DFT results

Crystal & Space group & Theory & Shear elastic modulus [GPa] & Modulus of elasticity in tension [GPa] \\
\hline
tetragonal Cr₃MoSi₈ & P4/mmm & r2SCAN & 188.2 & 436 \\